Calculated properties

Q: What does r²SCAN+D4 give for BOF (space group Amm2)?
A: The ΔE_f is -2.71 eV/atom.
Experimentally, B3O3F3 (phase not stated) has a formation enthalpy of -2454 kJ/mol (298.15 K, solution calorimetry).

Q: What does PBEsol+DMFT at 600 K with a fixed double counting, paramagnetic give for Mn₇Be₄Si₁₀ (space group #139) (double counting: fixed, kelvin: 600)?
A: The band gap of the paramagnetic state from DMFT is 0.0 eV, the DMFT mass enhancement is 1.9, the DMFT electronic specific heat coefficient per formula unit is 28.6 mJ/(mol K²), the max. long-lived local moment m_z (DMFT, PM phase) is 1.2 μB and the largest DMFT instantaneous local moment m_inst along the spin quantisation axis is 2.15 μB.